DFT results

formula; case; method; remark; result
amorphous oxide of In and Ga in the atomic ratio 3:1; "O atom (bonded to 3 In and 1 Ga; 3.63 Å from the defect) at an O vacancy (charge 0; the missing O was bonded to 2 In and 2 Ga; nearest metals Ga at 1.5 Å, Ga at 1.7 Å, In at 2.5 Å, In at 2.7 Å and In at 3.6 Å)"; r2SCAN; "such values missed their lab check; a learned potential made the glass"; "NQCC C_Q for ¹⁷O -1.58 MHz; η (EFG) 0.61"
monoclinic hafnium dioxide; Ba–Ta defect pair (Ba_Hf–Ta_Hf), net magnetization 0 μB (q = +1), 1 μB (q = 0); HSE06; "one charge is never the lowest (negative U); the host also self-traps holes; from an extrapolated curve; such barriers missed their lab check, and real ones can be far lower"; "classical hole trapping barrier from configuration-coordinate potential energy curves, defect charge 0 before capture 0.18 eV; E_b (Marcus), hole capture, q = 0 0.25 eV"
bare Mo(110); "surface Mo atom (bonded to 10 Mo, and to 2 C of the adsorbate; level with the adsorbate-free surface's top heavy atom) beside intact adsorbed (2,4-dimethylpentadienyl)(ethylcyclopentadienyl)ruthenium, coverage 0.89 per nm²"; r²SCAN+rVV10; partly dissociated, with a bond stretched by over 18%; "shortest Mo–Mo bond 2.63 Å; longest Mo–Mo bond length 3.17 Å; shortest surface–adsorbate Mo–C distance 2.23 Å; largest Mo(surface)–C(adsorbate) bond distance 2.25 Å"
(2×1)-reconstructed Si(100) surface with each dimer atom capped by one Cl; "surface Cl atom (bonded to Al of the adsorbate; 2.5 Å above the adsorbate-free surface's top heavy atom) beside reacted AlMeCl2 (split into AlCl3 (with Cl from the slab, with no bond to the surface) and CH3 (on Si)), 0.85 nm⁻² coverage"; r²SCAN ΔSCF on r²SCAN+rVV10 geometries; "its lab check passed, but had no case like this; other products may be lower"; binding energy E_b of the chlorine 2p3/2 level with respect to the vacuum level of the surface without adsorbates (calibrated to one measured line) 204.85 eV